Calculated properties

[GGA-PBEsol] Al4PdSi(110) (I4_1/amd), 6.3 Å thick film: surface formation energy = 1.18 J/m²
[MS-PBEl] LaOBr (lanthanum oxide bromide) (P4/nmm), (101) surface plane, 14.3 Å thick film (remark: doubtful: it includes the strain energy of another functional's geometry): surface formation energy = 0.64 J/m²
[HSE] Ru4VGe3(100) (I4/mmm), 8.4 Å thick film (remark: doubtful: it includes the strain energy of another functional's geometry): surface formation energy = 1.79 J/m²
[r²SCAN] ZnSnSbBi (R3m), (11-20) surface, 4.5 Å film: surface formation energy = 0.36 J/m²
[GGA-PBEsol] Zr2In (C2/m), (001) surface, 20.7 Å film: surface formation energy = 1.55 J/m²
[r²SCAN+rVV10] Pt6Co5W(010) (Cmmm), 5.7 Å thick film: surface formation energy = 2.58 J/m²
[PET-MAD-S 1.6 (machine-learned potential)] RhTlFr2F6(110) (Fm-3m), 13.1 Å thick film: surface formation energy = 0.33 J/m²
[r²SCAN] SnNiPd(001) (P2_1/m), 12.4 Å thick film: surface formation energy = 0.85 J/m²
[HSE] InLaOSe2(110) (Aem2), 7.9 Å thick film: surface formation energy = 0.54 J/m²
[MS1] Mg2RhAu (Fm-3m), (110) surface, 8.9 Å film (remark: doubtful: it includes the strain energy of another functional's geometry): surface formation energy = 1.29 J/m²
[GGA-PBEsol] Ta6V7 (R-3m), (10-11) surface, 8.5 Å film: surface formation energy = 2.95 J/m²
[PET-MAD-S 1.6 (machine-learned potential)] PtTi(110) (P4/mmm), 5.9 Å thick film: surface formation energy = 2.22 J/m²